Simulation summary

wurtzite Al0.75Sc0.25N with Mg on 6.25% of the cation sites and compensating vacancies on 2.08% of the N sites, stress-free, one quasi-random Al33Sc12Mg3N47 cell, single domain / DFT (PBEsol) (remark: the same calculation in r2SCAN+rVV10 missed its lab check) / piezoelectric strain coefficient d33 23.2 pm/V / piezoelectric strain coefficient d31 -8.2 pm/V / piezoelectric strain coefficient d15 -3.0 pm/V / effective piezoelectric coefficient d33,f of a clamped film along c 13.15 pm/V
wurtzite AlN with Mg on 4.17% of the cation sites and O on 4.17% of the anion sites, stress-free, one quasi-random Al46Mg2N46O2 cell, single domain / DFT (r2SCAN) (remark: the same calculation in r2SCAN+rVV10 missed its lab check) / piezoelectric strain coefficient d33 5.4 pm/V / piezoelectric strain coefficient d31 -2.2 pm/V / piezoelectric strain coefficient d15 -2.6 pm/V / effective piezoelectric coefficient d33,f of a clamped film along c 4.14 pm/V
wurtzite-structure GaN with 25% of its cation sites occupied by Y, stress-free, Ga36Y12N48 SQS supercell, one configuration, monodomain / hybrid DFT (HSE06) (remark: the same calculation in r2SCAN+rVV10 missed its lab check) / piezoelectric strain coefficient d33 10.9 pm/V / piezoelectric strain coefficient d31 -4.7 pm/V / piezoelectric strain coefficient d15 -4.5 pm/V / effective piezoelectric coefficient d33,f of a clamped film along c 6.57 pm/V
polar orthorhombic (Pca21) HfO2 with Al on 3.12% of the cation sites and Nb on 3.12% of the cation sites, stress-free, one quasi-random Hf30AlNbO64 cell, single domain, axis 1 the long one and 3 along the polarization as counted from fluorite / DFT (LDA) (remark: not checked against measurements) / piezoelectric strain coefficient d33 -2.5 pm/V / piezoelectric strain coefficient d31 -2.4 pm/V / piezoelectric strain coefficient d32 -1.8 pm/V / piezoelectric strain coefficient d15 -2.5 pm/V / piezoelectric strain coefficient d24 7.9 pm/V / effective piezoelectric coefficient d33,f of a clamped film along c -3.83 pm/V